Computed values

rMS-RPBEl run on Fe3Si [Fm-3m], -3.6% uniaxial strain along [110], other dimensions held (remark: doubtful) finished: E(ε) − E(0) = 20.85 meV atom⁻¹
DFT-LDA run on Zr2Ta2SiGe [Imma] finished: N(E) within ~0.4 eV of E_F = 0.490 states/eV per atom